DFT results

| formula | symmetry | system | method | result |
|---|---|---|---|---|
| Hf2 Sb3 Sc3 | P63/mcm | (10-12) facet | r²SCAN | E_surf 1.3 J m-2 |
| orthorhombic LaFeO3 | - | - | r²SCAN | calculated E_gap 1.7 eV |